- monoclinic HfO2, Mg_{Hf}–S_{O}, O site (3 × Hf, 2.04–2.14 Å), q = -2: r2SCAN Bader charge of Hf (one atom 3.1 Å from the defect's centre, the higher in value of 2 sorts there) 2.63 e, Bader charge of Hf (one atom 3.2 Å from the defect's centre) 2.65 e, Bader charge of Hf (one atom 3.4 Å from the defect's centre) 2.54 e, Bader charge of O (one atom 3.4 Å from the defect's centre) -1.35 e, Bader charge of O (one atom 3.7 Å from the defect's centre) -1.35 e, Bader charge of Hf (one atom 3.9 Å from the defect's centre) 2.63 e